| crystal | symmetry | system | theory | strain normal to the (001) plane [%] |
|---|---|---|---|---|
| Y2OsPt3Si4 | P-4m2 | -2.4% biaxial strain in the (001) plane | DFT-r2SCAN | 2.646 |